At the r²SCAN+SOC level, Cd substituting for Ta in TaPd (space group P4/nmm) (1 in 16) shows a density of states N(E) averaged over approximately EF ± 0.4 eV of 0.480 states/eV per atom.
According to hybrid DFT (HSE06), neutral interstitial Cu (Cu_i) in SnSi7 (space group P21/m) (32 atoms/cell) has a density of states N(E) averaged over approximately EF ± 0.4 eV of 0.128 states/eV per atom.
At the DFT (PBEsol) level, Hf6RhSn2 (space group P-62m) shows a density of states N(E) averaged over approximately EF ± 0.4 eV of 0.816 states/eV per atom.
According to v2-sregTM, Ge incorporated on the Fe sublattice (Ge_Fe) (next to 8 Fe) in D03 Fe3Ga (space group Fm-3m) (x_Ge = 8.33%) has a density of states N(E) averaged over approximately EF ± 0.4 eV of 0.894 states/eV per atom, a spin polarisation near the Fermi level of -33.25 %, a net spin magnetic moment per cell of 20.98 μ_B and a highest spin moment of any atom of 2.493 μ_B.
According to DFT (PBEsol), GeSi7C7Sn (space group Cm) has a density of states N(E) averaged over approximately EF ± 0.4 eV of 0.081 states/eV per atom.
At the r²SCAN+D3(BJ) level, a neutral S vacancy (site 2 of 4) in Zr3S4Te2 (space group P3m1) (36-atom cell) shows a density of states N(E) averaged over approximately EF ± 0.4 eV of 0.305 states/eV per atom.
At the DFT (PBEsol) level, Au incorporated on the Ag sublattice (Au_Ag) in Co4AgAl5 (space group P4/mmm) (1/4 substitution) shows a density of states N(E) averaged over approximately EF ± 0.4 eV of 0.474 states/eV per atom, a net spin magnetic moment per cell of 0.002 μ_B and a highest spin moment of any atom of 0.000 μ_B.
At the DFT (PBEsol) level, Ti5MoSe8 (space group P-1) (close pair) shows a density of states N(E) averaged over approximately EF ± 0.4 eV of 0.558 states/eV per atom and an energy of the pair relative to the two isolated defects of -0.071 eV.